Calculated properties

Formula, Space group, Case, Functional, Result
CaRuNiO6, P312, on the lattice of BaRuNiO6, SCAN+rVV10, density of states within about 0.2 eV of the Fermi level 0.368 states/eV per atom; spin polarisation near the Fermi level 100 %; largest spin moment on one atom 1.371 μB
ZrS2Br2, C2/m, -, rVV10, hole mass (harmonic mean over directions) 2.140 m_e; shear modulus (Hill average) 11.82 GPa; Young's modulus (Hill average) 30.38 GPa; Poisson's ratio (Hill average) 0.285
LaRh2SiAs, "I4mm, tetragonal", -, r²SCAN, phonon-limited resistivity at 300 K 48.4 μΩ cm
Al6AsSb5, "P3m1, trigonal", on the lattice of Ga6AsSb5, HSE06, calculated band gap 1.15 eV
SrMgAu2Si2, "P-3m1, trigonal", -, TM, volume 19.7 Å³/atom
Cu2Bi2O2SSe, "P4mm, tetragonal", -, vdW-DF2, lowest optical phonon at the zone centre (negative if imaginary) -57.05 cm⁻¹
Rb2PbSb2, "Ibam, orthorhombic", on the lattice of Cs2PbSb2, r²SCAN, calculated band gap 0.46 eV
NaAgSe, F-43m, -, r²SCAN, mean electron mass 0.08 m_e